Simulation summary

formula  symmetry  system  method  remark  result
Pt-Pd-Cu compound Pt2Pd3Cu  P4/mmm  -  DFT (r2SCAN)  -  mean density of states in a window of roughly ±0.4 eV centred on EF 1.283 states/eV per atom
alpha-Sn  Fd-3m  -  DFT (PBEsol)  -  mean density of states in a window of roughly ±0.4 eV centred on EF 0.092 states/eV per atom; highest Γ-point phonon frequency of the simulation cell 183.1 cm-1
BaSi3In  Fmm2  -  r²SCAN-L  -  mean density of states in a window of roughly ±0.4 eV centred on EF 0.337 states/eV per atom
InGaAl4N2As4  Cm  -  AM05  -  mean density of states in a window of roughly ±0.4 eV centred on EF 0.083 states/eV per atom
Ge11C5  P3m1  -  DFT (PBEsol)  -  mean density of states in a window of roughly ±0.4 eV centred on EF 0.189 states/eV per atom
WGe2 (tungsten germanide)  P6_222  -  DFT (r2SCAN)  -  mean density of states in a window of roughly ±0.4 eV centred on EF 0.276 states/eV per atom; highest Γ-point phonon frequency of the simulation cell 251.8 cm-1
Re3N (rhenium nitride)  P-6m2  -  vdW-DF3-opt2  -  mean density of states in a window of roughly ±0.4 eV centred on EF 0.437 states/eV per atom
Eu-Ag-Al-Ga compound Eu2Ag6AlGa3  P-6m2  -  DFT (r2SCAN)  -  mean density of states in a window of roughly ±0.4 eV centred on EF 1.201 states/eV per atom; DOS spin polarization near EF 66.63 %; maximum atom-resolved spin moment 6.985 μ_B
MnCoPtAu  Pmmm  -  DFT (PBEsol)  not the ground state  mean density of states in a window of roughly ±0.4 eV centred on EF 1.075 states/eV per atom; G_VRH 86.97 GPa; E_VRH 226.7 GPa; highest Γ-point phonon frequency of the simulation cell 254.2 cm-1; maximum atom-resolved spin moment 3.665 μ_B; ν (Hill average) 0.303
Li-Pd-Ni compound LiPd2Ni9  P-3m1  in the LiPd2Cu9 lattice  DFT (r2SCAN)  -  mean density of states in a window of roughly ±0.4 eV centred on EF 0.868 states/eV per atom; DOS spin polarization near EF -66.42 %; maximum atom-resolved spin moment 0.843 μ_B
LaAl3C3 (lanthanum aluminum carbide)  P6_3/mmc  -  PBEsol+SOC  -  mean density of states in a window of roughly ±0.4 eV centred on EF 0.241 states/eV per atom
Au-Sn compound Au4Sn  I-42m  -  DFT (r2SCAN)  -  mean density of states in a window of roughly ±0.4 eV centred on EF 0.248 states/eV per atom; highest Γ-point phonon frequency of the simulation cell 173.8 cm-1